First-principles data

Task: estimate the rev-vdW-DF2 result for Ni(tmeda)Cl2* + AlI2* → Ni(tmeda)Cl* + AlClI2* on the Al-terminated NiAl(100) surface (tmeda: tetramethylethylenediamine) (remark: this method missed its lab check; an adsorbate has partly split; the barrier may be far too high, as the path may not begin at the reactant's lowest pose; only an estimate, as no saddle converged; further bonds break past the saddle).
Answer: activation energy relative to the separately adsorbed reactants 1.20 eV

Task: estimate the DD-r²SCAN result for Cr at the Ga position in zinc-blende gallium antimonide in F-43m (minimum-energy configuration at every charge state) (remark: not checked against measurements).
Answer: V_rel (q = 0) 2.3 Å^3, biaxial strain coefficient of the defect formation energy ((001) plane, tensile positive), lowest value over all orientations, charge state 0 -41 meV/%, largest (most positive or least negative) strain derivative of the formation energy among defect orientations, (001) biaxial tension, q = 0 7 meV/%, strain derivative of the defect formation energy for uniaxial stress along [110] (tensile strain positive), charge state 0, minimum over defect orientations -55 meV/% and strain sensitivity of the defect formation energy under [110] uniaxial tensile stress, signed maximum over orientations (q = 0) 15 meV/%

Q: What does optB88-vdW//rev-vdW-DF2 give for the dissociation of adsorbed CH3CH2I into adsorbed CH2CH2I and H on CO-precovered Mo(110) (10.7 CO per nm²) (A = 1.12 nm²) (remark: the same calculation in rev-vdW-DF2 missed its lab check on clean surfaces' barriers; the barrier may be too high, as the path starts above the reactants' lowest state; further bonds break past the saddle)?
A: The activation energy (Ea) relative to the adsorbed reactant state is 1.22 eV, the Ea of the reverse step, with the products adsorbed apart as the reference is 0.17 eV and the ETS − E(gas-phase reactant) is 0.87 eV.

Task: estimate the RPBE result for scandium at a coherent Σ3 (111)[1-10] twin boundary in face-centered cubic copper (GB solute coverage = 1.51 atoms nm⁻²) (remark: the same calculation in r2SCAN missed its lab check; the solute's site lies off the boundary plane).
Answer: strongest-binding-site segregation energy, relative to the most stable site in bulk Cu (negative if bound) 0.04 eV

Task: estimate the transition-state theory with Eckart tunneling on r²SCAN-D4//ωB97X-D3(BJ) result for the gas-phase protolysis Ti(NH2)2CpCl + NH3 → Ti(NH2)3Cp + HCl (remark: the same calculation in ωB97M-V missed its lab check on rates; a lower saddle may exist).
Answer: log10 k_HPL at 100 °C (k in cm³/molecule/s) -26.6, log10 k_HPL at 200 °C (k in cm³/molecule/s) -23.6, log10 k_HPL at 300 °C (k in cm³/molecule/s) -21.6 and log10 k_HPL at 400 °C (k in cm³/molecule/s) -20.2

Q: What does HSE06 on r²SCAN geometries (VASP) give for interstitial Li at the coherent twin boundary on (111) in InP in F-43m (a rotation twin, charge +1) (remark: not checked against measurements; uncertain by about 0.005 eV from the potential step across the fault)?
A: The minimum segregation energy over sites in the planar fault, for the side of the polar fault on which the defect has the lower energy, negative if bound to the fault is 0.007 eV and the dopant segregation energy at the most favorable site near the fault, taken from the side of the polar fault with the lower dopant energy, negative values meaning segregation is favored is -0.004 eV.

Task: estimate the DD-PBE0 on HSE06 geometries result for the N–Hf complex (N_O–Hf_Si) in quartz (silica) in P3221 (charge +2, spin 1/2, about C1 symmetry, nucleus: O with 2 Si at 1.58 to 1.64 Å, 2.76 Å from the atom with the most spin).
Answer: ¹⁷O isotropic hyperfine coupling constant -4.87 MHz, A_dip(¹⁷O) (A∥ = A_iso + 2A_dip) -3.51 MHz, e²qQ/h for ¹⁷O -5.54 MHz and Voronoi atomic spin population ρ 0.017 electrons

Q: What does GGA-PBEsol give for Mg diffusion along the Cu(111)/Ti(0001) coincidence interface (commensurate 4:3 supercell, rotated 30°, with Ti strained -0.6%/-0.6%) (remark: the same calculation in r2SCAN missed its lab check; an idealized interface)?
A: The E_segr vs the solute in its ground-state site in bulk Cu (<0 = bound) is -0.03 eV.